Computed values

Calculations on hexagonal Mn3Sn(0001) surface (P6_3/mmc, #194) (6.4 Å thick) with DFT-PBEsol yield a work function of 4.56 eV.

Calculations on tetragonal Pd2Ni(001) surface (I4/mmm, #139) (10.9 Å thick) with DFT-PBEsol yield a work function of 5.14 eV.

With MS-PBEl, we obtain for trigonal Y3PS2(10-10) surface (P-3m1, #164) (13.5 Å thick) a work function of 3.25 eV.

Calculations on cubic TaCoCuAl(110) surface (F-43m, #216) (4.2 Å thick) with r2SCAN+rVV10 yield a work function of 4.69 eV.

With DFT-r2SCAN, we obtain for the (10-11) surface of Nb6Ru7 (R-3m) (13.1 Å film) a work function of 4.06 eV.

Calculations on orthorhombic Ca3Mg2In2(100) surface (Immm, #71) (9.3 Å thick) with DFT-PBEsol yield a work function of 2.88 eV.

With DFT-PBEsol, we obtain for rhombohedral MgSc2O(11-20) surface (R3m, #160) (4.8 Å thick) a work function of 3.24 eV.

With DFT-PBEsol, we obtain for rhombohedral RuCoNi2(11-20) surface (R-3m, #166) (3.8 Å thick) a work function of 4.59 eV.

With HISS, we obtain for a thin film exposing the (100) face of CaAgCuSi2 (with a thickness of about 8 Å) (remark: doubtful: the k-mesh, or the interpolation on it, may be too coarse) a work function of 4.00 eV.

With DFT-r2SCAN, we obtain for C54 titanium digermanide(010) surface (4.3 Å thick) a work function of 4.71 eV.

Calculations on the (001) surface of TiCuSb (I4/mmm) (13.4 Å film) with r2SCAN+SOC yield a work function of 3.68 eV.

Calculations on the (001) face of monoclinic chromium tetraphosphide (CrP4) (C2/c, #15) (7.9 Å thick) with DFT-PBEsol (remark: doubtful) yield a work function of 5.18 eV.

Calculations on orthorhombic MnNiGe(010) surface (3.6 Å thick) with DFT-HSE06 yield a work function of 4.58 eV.

With PBEsol+D3(BJ), we obtain for rhombohedral MgCu2Zn4(0001) surface (R-3m, #166) (6.2 Å thick) a work function of 4.32 eV.

With DFT-r2SCAN, we obtain for monoclinic MoPAs(110) surface (C2/m, #12) (8.9 Å thick) a work function of 4.81 eV.

With DFT-PBEsol, we obtain for the (100) surface of Ti2Co2Al (P4/mbm) (13.5 Å film) a work function of 3.78 eV.

Calculations on a sheet of Ta2WMo2S10 with DFT-HSE06 yield a work function of 6.06 eV.

Calculations on a thin film exposing the (100) face of In2Te (roughly 9 Å in thickness, outermost In sites occupied by Tl) with HSEsol yield a work function of 3.70 eV.

With r2SCAN+D3(BJ), we obtain for monoclinic Ca2W2N5(001) surface (C2/m, #12) (22.8 Å thick) a work function of 2.80 eV.

With DFT-HSE06, we obtain for rhombohedral Mn3Ga4(0001) surface (R-3m, #166) (6.5 Å thick) (remark: doubtful) a work function of 4.78 eV.

Calculations on tetragonal MoNi2Cu(110) surface (P4/mmm, #123) (5.5 Å thick) with DFT-PBEsol yield a work function of 4.70 eV.

Calculations on the (101) surface of Sc2Sb (P4/nmm) (14.7 Å film) with HISS+SOC yield a work function of 2.73 eV.

With BEEF-vdW, we obtain for tetragonal V5Pt4Ni(101) surface (P4/mmm, #123) (7.9 Å thick) a work function of 4.73 eV.

Calculations on tetragonal MoRh2Co(100) surface (I4/mmm, #139) (7.5 Å thick) with r2SCAN+rVV10 yield a work function of 4.78 eV.